First-principles data

zinc-blende aluminum arsenide (F-43m), P-for-As substitution (PAs), charge state q = 0 by HSE06 → onsite force constant Φ_ii of the phosphorus atom along any direction 11.6 eV/Å²
α-alumina, interstitial P (P_i), in the q = +3 charge state by HSE06 → P self-force constant along the softest principal axis 47.7 eV/Å², on-site force constant of P along the intermediate principal axis 49.3 eV/Å², P self-force constant along the stiffest principal axis 49.3 eV/Å²
wurtzite aluminum nitride, interstitial P (P_i), in the q = -1 charge state by HSE06 → P self-force constant along the softest principal axis 5.6 eV/Å², on-site force constant of P along the intermediate principal axis 30.6 eV/Å², P self-force constant along the stiffest principal axis 37.9 eV/Å²
zinc-blende aluminum antimonide, P-for-Al substitution (PAl), charge state q = 0 by r2SCAN → P self-force constant along the softest principal axis 6.3 eV/Å², on-site force constant of P along the intermediate principal axis 6.4 eV/Å², P self-force constant along the stiffest principal axis 6.4 eV/Å²
c-indium oxide, P-for-In substitution (PIn), indium site of C2 point symmetry, defect with charge +2 e by HSE06 → P self-force constant along the softest principal axis 47.1 eV/Å², on-site force constant of P along the intermediate principal axis 51.1 eV/Å², P self-force constant along the stiffest principal axis 63.9 eV/Å²
zinc-blende GaAs (F-43m), P on Ga's site, charge +1, 1 unpaired electron by r2SCAN → P self-force constant along the softest principal axis 7.6 eV/Å², on-site force constant of P along the intermediate principal axis 7.6 eV/Å², P self-force constant along the stiffest principal axis 8.8 eV/Å²
indium gallium zinc oxide (R3m), P-for-In substitution (PIn), ordered structure, +2 charge state by HSE06 (remark: its small supercell probably lowers the symmetry) → P self-force constant along the softest principal axis 24.1 eV/Å², on-site force constant of P along the intermediate principal axis 27.6 eV/Å², P self-force constant along the stiffest principal axis 27.8 eV/Å²
wurtzite BeO (P63mc), P on Be's site, charge +3 by r2SCAN → P self-force constant along the softest principal axis 59.9 eV/Å², on-site force constant of P along the intermediate principal axis 64.7 eV/Å², P self-force constant along the stiffest principal axis 64.7 eV/Å²
wurtzite zinc oxide (P63mc), P-for-Zn substitution (PZn), in the q = +3 charge state by PBEsol → P self-force constant along the softest principal axis 49.5 eV/Å², on-site force constant of P along the intermediate principal axis 50.8 eV/Å², P self-force constant along the stiffest principal axis 50.8 eV/Å²
zinc-blende InAs (F-43m), P on In's site, charge +2 by r2SCAN (remark: the host's gap nearly or wholly closes in this functional) → onsite force constant Φ_ii of the phosphorus atom along any direction 9.6 eV/Å²
MgO (Fm-3m), P on O's site, neutral, 1 unpaired electron by PBEsol (remark: sensitive to a small gap between the defect's levels) → P self-force constant along the softest principal axis 16.8 eV/Å², on-site force constant of P along the intermediate principal axis 20.7 eV/Å², P self-force constant along the stiffest principal axis 20.7 eV/Å²
zinc-blende Ge0.5Si0.5, interstitial P (P_i), ordered structure, +1 charge state by PBEsol (remark: from a small supercell, whose images affect the defect strongly; the force constants are rough) → P self-force constant along the softest principal axis 4.4 eV/Å², on-site force constant of P along the intermediate principal axis 8.0 eV/Å², P self-force constant along the stiffest principal axis 8.0 eV/Å²